Simulation summary

With r²SCAN+U shifted to the HSE06 gap, we obtain for RbGaUCl6 (P-31c) a refractive index at long wavelengths of 1.70, an electronic permittivity of 2.88, a refractive index at 589 nm of 1.73, a birefringence at long wavelengths of 0.051, a birefringence at 589 nm of 0.061 and a Abbe number of 26.

Calculations on C6H9NO5S (P21) with r²SCAN+rVV10 shifted to the HSE06 gap yield a refractive index at long wavelengths of 1.69, an electronic permittivity of 2.86, a refractive index at 589 nm of 1.72, a birefringence at long wavelengths of 0.214, a birefringence at 589 nm of 0.238 and a Abbe number of 32.

Calculations on C6H12Cl4Hg2N4 (#70) with r²SCAN+rVV10 shifted to the HSE06 gap yield a refractive index at long wavelengths of 1.84, an electronic permittivity of 3.37, a refractive index at 589 nm of 1.88, a birefringence at long wavelengths of 0.110, a birefringence at 589 nm of 0.120 and a Abbe number of 29.

Calculations on CdPbRb2F6 (#225) with r²SCAN shifted to the HSE06 gap yield a refractive index at long wavelengths of 1.58, an electronic permittivity of 2.49, a refractive index at 589 nm of 1.60, a Abbe number of 38, an onset of direct absorption at 1 per μm of 5.71 eV and a calculated onset above band gap of 0.78 eV.

With r²SCAN shifted to the HSE06 gap, we obtain for InNa3As2 (#14) a refractive index at long wavelengths of 3.10, an electronic permittivity of 9.60, a refractive index at 589 nm of 3.72, a birefringence at long wavelengths of 0.110, a birefringence at 589 nm of 0.282 and an onset of direct absorption at 1 per μm of 0.97 eV.

Calculations on Os2Mg4LiH13 (#194) with r²SCAN shifted to the HSE06 gap yield a refractive index at long wavelengths of 2.07, an electronic permittivity of 4.28, a refractive index at 589 nm of 2.11, a birefringence at long wavelengths of 0.049, a birefringence at 589 nm of 0.055 and a Abbe number of 33.

Calculations on IrTlCl6 (#166) with r²SCAN shifted to the HSE06 gap + SOC yield a refractive index at long wavelengths of 2.17, an electronic permittivity of 4.69, a refractive index at 589 nm of 1.79, a birefringence at long wavelengths of 0.745, a birefringence at 589 nm of 0.010 and an onset of direct absorption at 1 per μm of 1.80 eV.

Calculations on Ga3LiFr2F12 (#166) with r²SCAN shifted to the HSE06 gap yield a refractive index at long wavelengths of 1.50, an electronic permittivity of 2.24, a refractive index at 589 nm of 1.50, a birefringence at long wavelengths of 0.011, a birefringence at 589 nm of 0.011 and a Abbe number of 94.

With r²SCAN shifted to the HSE06 gap, we obtain for CsLuP2O7 (P21/c) a refractive index at long wavelengths of 1.60, an electronic permittivity of 2.56, a refractive index at 589 nm of 1.61, a birefringence at long wavelengths of 0.016, a birefringence at 589 nm of 0.017 and a Abbe number of 73.

With r²SCAN shifted to the HSE06 gap, we obtain for InPtF6 (#2) a refractive index at long wavelengths of 1.67, an electronic permittivity of 2.80, a refractive index at 589 nm of 1.71, a birefringence at long wavelengths of 0.056, a birefringence at 589 nm of 0.076 and a Abbe number of 22.

Calculations on NpPbNaBr6 (#163) with r²SCAN+rVV10 shifted to the HSE06 gap yield a refractive index at long wavelengths of 1.87, an electronic permittivity of 3.49, a refractive index at 589 nm of 1.91, a birefringence at long wavelengths of 0.019, a birefringence at 589 nm of 0.018 and a Abbe number of 29.

With r²SCAN+rVV10 shifted to the HSE06 gap, we obtain for TiMnS4 (#10) a refractive index at long wavelengths of 3.77, an electronic permittivity of 14.2, a refractive index at 589 nm of 3.45, a birefringence at long wavelengths of 1.258, a birefringence at 589 nm of 0.520 and an onset of direct absorption at 1 per μm of 0.99 eV.